Crystal & Symmetry & Theory & Computed minimum vertical band gap [eV] \\
\hline
monoclinic Sc4Si3GeO14 & Pm, No. 6 & DD-r2SCANH & 7.990 \\
CaNiF6 & R-3 & hybrid DFT (HSE06) & 4.404 \\